First-principles data

DFT (PBEsol) gives Cd$_{2}$MgTe$_{3}$ in Cmc2$_{1}$ a V/N of 33.9 Å3/atom. DFT (PBE) gives InGaPSb in R3m a lattice parameter a of 4.287 Å, a c of 21.43 Å, a ρ$_{calc}$ of 4.927 g/cc and an average nearest-neighbour interatomic distance of 2.594 Å. DFT (PBE) predicts that LuO$_{3}$Ti in P3m1 (under 5 GPa) has a magnetic moment of 0.20 μB per atom. hybrid DFT (HSE06) predicts that a 2D form of S$_{3}$Sb$_{4}$SeTe$_{2}$ (ε$_{xx}$ = +4%, other strain components zero, x ∥ shortest lattice vector) has a calculated bandgap of 0.90 eV. DFT (PBEsol) gives nickel tungsten oxide in P2/c (-1.2% strain applied along the [001] axis) an effective mass of electrons of 0.89 m_0. LAK gives a sheet of SnGeSe2 (remark: doubtful: the k-points may have missed a band edge, or a crossing of bands) a harmonic average of the effective mass of holes over crystal directions of 0.237 m_0. rVV10 gives Sn3SiC2 in P3m1 (at 8 GPa) a mean density of states in a window of roughly ±0.2 eV centred on E$_{F}$ of 0.293 states/eV per atom. LAK predicts that Co$_{2}$NiPtSi$_{8}$ in R3m has a mean density of states in a window of roughly ±0.4 eV centred on E$_{F}$ of 0.200 states/eV per atom. DFT (r2SCAN) gives InGaSb2 in P4/mmm a V/N of 25.7 Å3/atom. DFT (PBE) gives GaIn$_{2}$S$_{3}$ in Immm (+1.5% (001) biaxial strain, out-of-plane dimension fixed) an average nearest-neighbour interatomic distance of 2.752 Å, a d$_{min}$(S–first shell) of 2.716 Å and a longest S–X distance (X = first-shell neighbor) of 2.905 Å. DFT (PBE) predicts that Al$_{2}$As$_{2}$BSb in Cm has a mean bond length between the B site and its 4 nearest neighbours of 2.230 Å. SevenNet-l3i5 (machine-learned potential) gives Hf$_{2}$O$_{8}$SnTi in Immm (+0.75% strain applied along the [010] axis) a total energy per atom referenced to zero strain of 0.650 meV/atom and a uniaxial stress σ (positive in tension) of 2.297 GPa.